DFT results

Within DFT (PBEsol), N diffusing along a symmetric Σ5 (310)[001] tilt boundary in BCC molybdenum (remark: the same calculation in r2SCAN missed its lab check) is found to have an energy of the substitutional N above the most stable state of N there of 2.08 eV and an energy of the interstitial N above the most stable state of N there of 0.00 eV.